r²SCAN+rVV10 gives clean GaP(110) with adsorbed HfCl4 (coverage 0.80 per nm², intact) a shortest Hf_ads–Ga_surf bond distance of 3.13 angstrom, a shortest Hf_ads–P_surf bond distance of 2.87 angstrom, a shortest Cl_ads–Ga_surf bond distance of 2.42 angstrom and a maximum change in Hf–Cl bond length upon adsorption of 0.229 angstrom.